We ran r2SCAN+rVV10 on LiBiSn2Se4 in P2/m and found that its worst-axis resistivity scaling figure of merit ρ0 × λ is 706 ×10⁻¹⁶ Ω m².
When the Zr-Ta-Rh compound Zr₂TaRh₃ in Immm, no. 71 is calculated with r2SCAN meta-GGA, the worst-axis resistivity scaling figure of merit ρ0 × λ is 48.9 ×10⁻¹⁶ Ω m².
When NbCrB (niobium chromium boride) in Pnma, no. 62 is calculated with r2SCAN meta-GGA, the worst-axis resistivity scaling figure of merit ρ0 × λ is 22.3 ×10⁻¹⁶ Ω m².
We ran r2SCAN meta-GGA on BaZr₃N₄ (barium zirconium nitride) in P6₃/mmc, no. 194 and found that its worst-axis resistivity scaling figure of merit ρ0 × λ is 21.0 ×10⁻¹⁶ Ω m².
When the Sc-Ir-Pd-Al compound Sc₃IrPd₂Al₃ in P6̄2m, no. 189 is calculated with r2SCAN meta-GGA, the worst-axis resistivity scaling figure of merit ρ0 × λ is 30.5 ×10⁻¹⁶ Ω m².
When the Rh-Pd-Bi compound RhPdBi₆ in C2/m, no. 12 is calculated with r2SCAN+rVV10, the worst-axis resistivity scaling figure of merit ρ0 × λ is 36.2 ×10⁻¹⁶ Ω m².
We ran r2SCAN meta-GGA on the V-Ru-Zn compound V₅Ru₆Zn in Immm, no. 71 and found that its worst-axis resistivity scaling figure of merit ρ0 × λ is 14.7 ×10⁻¹⁶ Ω m² and its degree of transport spin polarisation is 27 %.
We ran r2SCAN meta-GGA on Ti₃FeC (titanium iron carbide) in Cmcm, no. 63 and found that its worst-axis resistivity scaling figure of merit ρ0 × λ is 40.6 ×10⁻¹⁶ Ω m².